Calculated properties

MnFeF5 in Pnma by r2SCAN+U -> energy of formation -2.76 eV per atom
Na4CuO3 in Cm by r2SCAN+U -> largest atomic moment 0.49 μB, magnetisation 0.00 T, lead of parallel spins over the best other order -3 meV per magnetic atom
ZrNb2Fe4Co(0001) surface in R3m by r2SCAN -> surface energy 2.49 J/m²
ZnNiSb2O5 in P21/c by r2SCAN+U+rVV10 -> largest atomic moment 1.66 μB, magnetisation 0.00 T, lead of parallel spins over the best other order -1 meV per magnetic atom